First-principles data

SrLa3Cr2Ru2O12 (No. 1) by r²SCAN -> decomposition energy ΔEd (compound minus competing phases) 25 meV per atom, DOS at EF 0.32 per eV per atom
Al7Sb3Te7 (No. 146) by r²SCAN+rVV10 (remark: with spin-orbit coupling) -> decomposition energy ΔEd (compound minus competing phases) 51 meV per atom
HfTiNbSnB5 (No. 187) by r²SCAN -> decomposition energy ΔEd (compound minus competing phases) 86 meV per atom, energy of cohesion 6.57 eV atom⁻¹, DOS at EF 0.25 per eV per atom
Ti9C6Sb2 (C2/m) by r²SCAN -> decomposition energy ΔEd (compound minus competing phases) -4 meV per atom, DOS at EF 0.43 per eV per atom
HfZr3Pd2 (P4mm) by r²SCAN -> decomposition energy ΔEd (compound minus competing phases) 44 meV per atom, DOS at EF 0.69 per eV per atom
IrMo2O6 (No. 136) by r²SCAN -> decomposition energy ΔEd (compound minus competing phases) 140 meV per atom, DOS at EF 0.22 per eV per atom
Na3AlTe3 (No. 62) by r²SCAN+rVV10 -> decomposition energy ΔEd (compound minus competing phases) -19 meV per atom
Zr3Ti3Mo4Te3Se7S10 (No. 143) by r²SCAN+rVV10 -> decomposition energy ΔEd (compound minus competing phases) 29 meV per atom, DOS at EF 0.11 per eV per atom
Hf6Ta3Sn4C6 (No. 164) by r²SCAN -> decomposition energy ΔEd (compound minus competing phases) 47 meV per atom, DOS at EF 0.31 per eV per atom
LiNd3CuHf(SO4)4(TeO3)4 (P1) by r²SCAN+U -> decomposition energy ΔEd (compound minus competing phases) 22 meV per atom
Hf29TiO32N18 (Cm) by r²SCAN -> decomposition energy ΔEd (compound minus competing phases) 36 meV per atom
Cs10Si4Te2Se (No. 8) by r²SCAN+rVV10 -> decomposition energy ΔEd (compound minus competing phases) 39 meV per atom